Computed values

Q: What does r2SCAN+rVV10//rev-vdW-DF2 give for the reaction Mo((CH3)3CN)(N(CH3)2)2* → Mo((CH3)3CN)(N(CH3)2)* + N(CH3)2* on Mo(110) (remark: the same calculation in rev-vdW-DF2 missed its lab check)?
A: The intrinsic activation energy of the surface step, from the adsorbed reactant is 0.60 eV.

Task: estimate the r2SCAN+rVV10//rev-vdW-DF2 result for *SiHCl → *SiCl + *H over Ru(0001) (remark: the same calculation in rev-vdW-DF2 missed its lab check).
Answer: intrinsic activation energy of the surface step, from the adsorbed reactant 0.01 eV

Q: What does r2SCAN+rVV10//rev-vdW-DF2 give for *CHCCHCO → *CHCCHC + *O over Rh(111) (remark: the same calculation in rev-vdW-DF2 missed its lab check; the slab's lower magnetic state isn't used)?
A: The intrinsic activation energy of the surface step, from the adsorbed reactant is 1.73 eV and the energy of the activated complex relative to the reactant in the gas phase is -2.90 eV.